Simulation summary

SiO$_{2}$(101) (α-cristobalite, 4.9 single silanols/nm²), band of the C-C stretch of CH3 bonded to C (the lower in wavenumber of 2 such; 3 modes per cell) at the reacting site after the step O-H* + Hf(OiPr)4 → O-Hf(OiPr)3* + iPrOH, slab model with a cell area of 1.6 nm² / r2SCAN+rVV10 (remark: the product may have lower forms) / avg. bond length (stretching bonds) 1.519 Å / Cartesian interatomic force constant along the bond 18.3 eV/Å² / band composition (share of the assigned motion) 54 %